DFT-r2SCAN gives Y3Gd2CaNaO5Br2Cl4 (Cm) an E_f of -3.0 eV atom⁻¹. DFT-r2SCAN predicts that Nb2VN3 (P-3m1) has an E_f of -1.3 eV atom⁻¹. r2SCAN+rVV10 gives Ti2PN (Pbcm) an E_f of -1.6 eV atom⁻¹. DFT-r2SCAN gives Ti4Mn2O (Fd-3m) an E_f of -0.9 eV atom⁻¹. r2SCAN+rVV10 predicts that Cr9Hf (P4/mmm) has an E_f of 0.1 eV atom⁻¹. r2SCAN+rVV10 predicts that AsSe2 (P2_1) has an E_f of -0.1 eV atom⁻¹. r2SCAN+rVV10 gives BiCo3 (P4/nmm) an E_f of 0.2 eV atom⁻¹. DFT-r2SCAN gives HfBaTe2 (P6_3/mmc) an E_f of -1.1 eV atom⁻¹.